DFT results

Task: estimate the HISS result for defect complex of Ge_Ga and H near the interface of amorphous HfO$_{2}$ on amorphous InGa$_{3}$Zn$_{2}$O$_{8}$ (a-InGa$_{3}$Zn$_{2}$O$_{8}$ side of interface 1, d = 3.3 Å) (remark: one site in one model; shallow levels aren't counted; includes a wider rearrangement of the stack).
Answer: stable charge state q for any E$_{F}$ in the a-InGa$_{3}$Zn$_{2}$O$_{8}$ gap 2 e